DFT results

Q: What does r2SCAN with semicore states give for a Ga atom (bonded to 4 O at 1.82 to 1.88 Å) (the 3rd highest in coupling of 3 such) in low-density non-crystalline InGaZnO₄ (mass density 4.75 g/cm³) (melt-quench model no. 2, without defects) (remark: such values missed their lab check; a learned potential made the glass)?
A: The quadrupole coupling C_Q of ⁷¹Ga is -9.9 MHz.